With DFT-HSE06, we obtain for a near-interface H interstitial at Al2O3 on Al0.25Ga0.75N(0001) (5.0 Å into the Al0.25Ga0.75N from interface 2, the N face, (000-1), of Al0.25Ga0.75N against Al2O3, bonded to 1 N at charge +1, bonded to 2 Al + 1 Ga at charge -1) (remark: one site in one model) a spin-only total magnetic moment of the supercell, charge state +1 of 0.00 μ_B, a shortest interatomic distance from the H atom to a bonded neighbour, N, charge state +1 of 1.006 Å and an IAO charge on the hydrogen atom (q = +1) of 0.25 e. Calculations on an O vacancy with added Se near the interface of amorphous Al2O3 on amorphous InGaZnO4 (0.2 Å into the amorphous InGaZnO4 from interface 1) with DFT-HSE06 (remark: one site in one model) yield a spin-only total magnetic moment of the supercell, charge state +1 of 1 μ_B, a shortest interatomic distance from the Se atom to a bonded neighbour, Ga, charge state +1 of 2.356 Å, an IAO charge on the selenium atom (q = +1) of -0.13 e and a maximum on-site spin moment from Hirshfeld partitioning, on Se, charge state +1 of 0.52 μ_B. With HSE06-D3(BJ) on r²SCAN+rVV10 geometries, we obtain for one Cl atom on free-standing monolayer h-BN with a four-atom hole (one N and its three neighbours) whose 6 rim atoms are replaced by O (at the transition state for passing through) a net spin moment of 1 μ_B and a calculated band gap at Γ for a periodic sheet of 68 atoms of 2.33 eV. Calculations on one F atom on free-standing graphene with a four-atom hole (one C and its three neighbours) whose 6 rim atoms each carry one H (where the atom lands) with RPBE-D3(0) on r²SCAN+rVV10 geometries yield a net spin moment of 1 μ_B. With DFT-HSE06, we obtain for a C vacancy near the nitrided SiO2/4H-SiC interfaces on both polar faces (3.2 Å into the 4H-SiC from interface 2, the C face, (000-1), of 4H-SiC against nitrided SiO2, at a site bonded to 4 Si) (remark: one site in one model; the carrier is trapped on other atoms nearby; involves a charge that breaks a bond of the interface's own) a spin-only total magnetic moment of the supercell, charge state +1 of 1 μ_B, a shortest Si–Si internuclear distance across the vacancy with defect charge q = +1 of 3.10 Å and a maximum on-site spin moment from Hirshfeld partitioning, on C, charge state +1 of 0.59 μ_B. With DFT-HSE06, we obtain for an O vacancy with added N near the interface of amorphous HfO2 on amorphous Al2O3 (0.1 Å into the amorphous Al2O3 from interface 1) (remark: one site in one model) a spin-only total magnetic moment of the supercell, charge state +3 of 0.00 μ_B, a shortest interatomic distance from the N atom to a bonded neighbour, O, charge state +3 of 1.436 Å and an IAO charge on the nitrogen atom (q = +3) of -0.16 e. Calculations on the oxygen vacancy near the interface between HfO2 and Ga-terminated GaAs(001) (2.3 Å into the amorphous HfO2 from interface 2, the lower cation-terminated (001) face of GaAs against HfO2, at a site bonded to 3 Hf) with DFT-HSE06 (remark: one site in one model; the defect moves or rebonds away from this site) yield a spin-only total magnetic moment of the supercell, charge state +2 of 0.00 μ_B and a shortest Hf–Hf internuclear distance across the vacancy with defect charge q = +2 of 3.36 Å. Calculations on a Ge vacancy near the SiO2/strained Si0.75Ge0.25(110) interface (in-plane lattice parameter of Si) (in the Si0.75Ge0.25, 8.7 Å away from interface 1, site bonded to 2 germanium and 2 silicon atoms) with DFT-HSE06 (remark: one site in one model) yield a spin-only total magnetic moment of the supercell, charge state -1 of 1 μ_B, a shortest Si–Ge separation across the vacancy, charge state -1 of 2.86 Å and a maximum on-site spin moment from Hirshfeld partitioning, on Si, charge state -1 of 0.32 μ_B.